Y3ZrO [Pm-3m] was studied in PBEsol, where its ν (Hill average) equals 0.294.
Within PBEsol, SrPdF6 [Fm-3m] is found to have a ν (Hill average) of 0.340.
WV2N [C2/m] was studied in PBEsol, where its ν (Hill average) equals 0.313, its longitudinal sound speed in the polycrystalline material equals 6.413 km/s, its transverse wave speed c_T in a polycrystalline solid equals 3.344 km/s and its elastic Debye temperature θ_D equals 492.2 K.
Within HSE06, ZrNbAl4 [F-43m] is found to have a ν (Hill average) of 0.206, a longitudinal sound speed in the polycrystalline material of 7.407 km/s, a transverse wave speed c_T in a polycrystalline solid of 4.506 km/s and an elastic Debye temperature θ_D of 581.5 K.
Within PBEsol, Sc4N3 [Pm-3m] is found to have a ν (Hill average) of 0.198, a longitudinal sound speed in the polycrystalline material of 9.212 km/s, a transverse wave speed c_T in a polycrystalline solid of 5.652 km/s and an elastic Debye temperature θ_D of 795.2 K.
cubic perovskite BaSiO3 was studied in LDA, where its ν (Hill average) equals 0.223, its longitudinal sound speed in the polycrystalline material equals 7.824 km/s, its transverse wave speed c_T in a polycrystalline solid equals 4.672 km/s and its elastic Debye temperature θ_D equals 702.0 K.
zinc blende AlAs was studied in PBEsol, where its ν (Hill average) equals 0.270, its Vickers hardness predicted by an empirical model equals 5.946 GPa, its longitudinal sound speed in the polycrystalline material equals 5.815 km/s, its transverse wave speed c_T in a polycrystalline solid equals 3.266 km/s and its elastic Debye temperature θ_D equals 380.9 K. In the lab, AlAs (F-43m) shows a Poisson's ratio of 0.3 (zincblende), a Knoop hardness of 490 kgf/mm², or 4.81 GPa, a longitudinal speed of sound of 5.7 km/s (approximate, derived from GaAs/AlAs superlattice line frequencies with elastic model, along growth axis, Raman folded acoustic phonons) and a Debye temperature of 417 K (cubic, 300 K).
Fe2PtPd [Cmmm] was studied in r2SCAN, where its ν (Hill average) equals 0.317, its longitudinal sound speed in the polycrystalline material equals 4.984 km/s, its transverse wave speed c_T in a polycrystalline solid equals 2.582 km/s and its elastic Debye temperature θ_D equals 358.6 K.
Hf3C2N [I4/mmm] was studied in PBEsol, where its ν (Hill average) equals 0.192, its longitudinal sound speed in the polycrystalline material equals 6.332 km/s, its transverse wave speed c_T in a polycrystalline solid equals 3.908 km/s and its elastic Debye temperature θ_D equals 561.2 K.
SrLaFe2O6 [Fm-3m] was studied in PBEsol, where its ν (Hill average) equals 0.268, its longitudinal sound speed in the polycrystalline material equals 6.927 km/s, its transverse wave speed c_T in a polycrystalline solid equals 3.901 km/s and its elastic Debye temperature θ_D equals 582.2 K.
Within PBEsol, NbPtGa [F-43m] is found to have a ν (Hill average) of 0.327, a longitudinal sound speed in the polycrystalline material of 5.038 km/s, a transverse wave speed c_T in a polycrystalline solid of 2.554 km/s and an elastic Debye temperature θ_D of 325.7 K.
Within BEEF-vdW, Ti3CrN4 [Pm-3m] is found to have a ν (Hill average) of 0.232, a longitudinal sound speed in the polycrystalline material of 9.385 km/s, a transverse wave speed c_T in a polycrystalline solid of 5.545 km/s and an elastic Debye temperature θ_D of 864.6 K.